First-principles data

AmRbFr$_2$F$_6$ (R-3m, no. 166) by DFT (r2SCAN) -> mean Bader charge on francium atoms 0.93 e, mean Bader charge on rubidium atoms 0.90 e, mean Bader charge on americium atoms 2.24 e, mean Bader charge on fluorine atoms -0.83 e
TiMgSc$_2$ (P4/mmm, no. 123) by DFT (r2SCAN) -> mean Bader charge on scandium atoms 0.97 e, mean Bader charge on magnesium atoms -0.28 e, mean Bader charge on titanium atoms -1.65 e
SnPbF$_6$ (R-3, no. 148) by DFT (r2SCAN) -> mean Bader charge on lead atoms 1.70 e, mean Bader charge on tin atoms 2.84 e, mean Bader charge on fluorine atoms -0.76 e
Pd2Au2Zn3 (C2/m) by DFT (r2SCAN) -> mean Bader charge on palladium atoms -0.37 e, mean Bader charge on gold atoms -0.44 e, mean Bader charge on zinc atoms 0.55 e